With DD-PBE0 on HSE06 geometries, we obtain for a calcium dopant on a tin site in rutile stannic oxide in #136 (charge +1, spin 3/2, about Cs symmetry, nucleus: Sn with 6 O at 1.97 to 2.14 Å, 2.14 Å from the atom with the most spin) (remark: the ground state is unsure; the isotropic part lacks core polarization) an isotropic ¹¹⁹Sn hyperfine coupling a of 37.2 MHz and an axial ¹¹⁹Sn hyperfine coupling b (A∥ = a + 2b) of 1.83 MHz.

Calculations on Y–O bond scission in Y(OH)F(H2O)-OY(OH)2(H2O), a molecular model of Y2O3, via acidic hydrolysis with H3O⁺ in water (hydrolysis reaction, 3 additional explicit waters, etchant concentration 1 mol/L) with ωB97M-V/C-PCM//B3LYP-D4 (remark: this method missed its lab check; the change with temperature is unreliable; the metal has fewer neighbors than in many solids, so may react far more easily than its film; the metal may hold too few waters; ωB97M-V's barriers on metals are below measured ones; forms with a further bridge, which can be much lower, were left out) yield a log10 of the Eyring rate per bond in s⁻¹ (80 °C, 1 mol/L of etchant) of 2.9 and a log10 of the Eyring rate per bond in s⁻¹ (160 °C, 1 mol/L of etchant) of 4.5.

Calculations on the formation of neutral [La(C4H3O6)(H2O)6] plus H2O and H⁺ from the [La(C4H4O6)(H2O)7]⁺ cation in water (ligand, in any protonation state: L-tartrate) with ωB97M-V/SMD//B3LYP-D4 with no outer waters and a literature proton hydration energy (remark: this method missed its lab check; the method's mean absolute error on like measurements is 4.1 log units) yield a pKa at 25 °C of 9.8 and a standard Gibbs energy of reaction at 25 °C of 55.7 kJ/mol.

With HSE06-D3(BJ), we obtain for the band of the bend of OH bonded to Si (mixed with the Si-O stretch of OH bonded to Si; one mode per cell) at the reacting site after the step O-HfCl3* + H2Se → O-HfCl2(SeH)* + HCl (earlier: HfCl4 binds at O-H and loses Cl as HCl) on α-cristobalite SiO2(101) slab bearing 4.9 single silanols (≡Si-OH) per square nanometer of surface (cell area 1.6 nm²) (remark: not checked against measurements; the product may have lower forms) an infrared intensity (per cell, field normal to the surface) of 1.4 km/mol.

Calculations on a Si dangling bond (backed by three Si, a centre of the Pb family) with Sb in place of the Si near the interface of SiO2 on strained Si0.75Ge0.25(110), lattice-matched in-plane to Si (distance from interface 2 into the Si0.75Ge0.25: 0.8 Å) with HISS (remark: one site in one model; not checked against measurements) yield a passivation reaction energy (negative if exothermic) exchanging atoms with rhombohedral Sb and Si (Fermi level at mid-gap of Si0.75Ge0.25) of -0.79 eV.

Calculations on the Si(OCH3)4···O pre-reaction complex for gas-phase abstraction leading to Si(OCH2)(OCH3)3 + OH (triplet spin state) with r2SCAN-D4//ωB97X-D3(BJ) (remark: not checked against measurements) yield an enthalpy at 298 K relative to the separated reactants of -13.3 kJ/mol.

Calculations on a Ga atom (bonded to 4 O and 1 H; to 5 O without the defect; 2.08 Å from the defect) at an O vacancy holding one H (charge +1; as H on metal; the missing O was bonded to 3 Ga; nearest metals Ga at 1.9 Å, Ga at 2.1 Å, Ga at 2.1 Å, Ga at 3.0 Å and Ga at 3.2 Å) in amorphous Ga2O3 with r2SCAN (remark: such values missed their lab check; a learned potential made the glass) yield a quadrupole coupling C_Q of ⁷¹Ga of -19.4 MHz and a field-gradient asymmetry η of 0.87.

With r2SCAN+rVV10, we obtain for SiMe3(NMe2) adsorbed on Ge(100)-(2×1), with one SH and one H on each dimer, and every SH on the same side of the row (non-dissociative adsorption, θ = 0.78 nm⁻²) (remark: not checked against measurements; at best metastable, as a reacted form is lower in r2SCAN+rVV10) an adsorption energy (negative if bound) of -0.55 eV.

Calculations on Al_C at the 90° Shockley partial in carbon in #227 (Burgers vector 1/6⟨112⟩, line along ⟨110⟩, glide plane (111), core structure: glide set, with the double-period reconstruction, one defect per 10.1 Å of line) with HSE06 on r2SCAN geometries (remark: the same calculation in r2SCAN missed its lab check in Si) yield a binding energy to the dislocation (positive if they attract, Fermi level 0.01 eV above the valence band) of 3.55 eV and a binding energy to the dislocation (positive if they attract, Fermi level 4.81 eV above the valence band) of 3.51 eV.

Calculations on a silver interstitial defect in normal spinel magnesium aluminum oxide with HSE06 (remark: a lower state may be missing; this method missed its lab check on levels) yield a zero phonon line (electron capture at charge +2) of 5.76 eV, a relaxation energy (electron capture at charge +2) of 1.23 eV, a mean phonon energy (electron capture at charge +2) of 83 meV, a lower bound on the Huang Rhys factor (electron capture at charge +2) of 14.9, a classical barrier to nonradiative capture (electron capture at charge +2) of 4.16 eV and an emission peak if radiative (electron capture at charge +2) of 4.53 eV.

Calculations on an ordered monolayer of the carboxylic acid C13H23F3O2 (R-COOH → RCOO* + ½ H2, R = 12,12,12-trifluorododecyl) on (111) face of bare iridium (molecular coverage 4.49 nm⁻², 2 per periodic cell) with r2SCAN+rVV10 on rev-vdW-DF2 geometries (remark: not checked against measurements; a thicker slab probably binds a little more strongly) yield a reaction energy per molecule (from the uncoated surface and the gas, negative if favourable) of -1.99 eV.

Calculations on the recoil ejection of Cu from the surface of initially clean Cu(111) surface with O at a coverage of 9.1 × 10¹⁴ cm⁻² (θ = 0° kick along the outward normal to Cu, anchored by 6 Cu-Cu and 2 Cu-O bonds, 0.75 Å below the highest atom, 0.66 nm² cell, 0 K) with PBEsol on r2SCAN geometries (remark: the same calculation in r2SCAN missed its lab check on differences between elements' cohesive energies) yield a frozen-atom removal energy (to take neutral Cu far away with every atom frozen) of 5.63 eV.